First-principles data

Na2NiAlF7 (Imma) by r2SCAN+U → volume 12 Å³/atom
orthorhombic Sn₂BaO₃ (Pnna, no. 52) by r2SCAN → volume 21 Å³/atom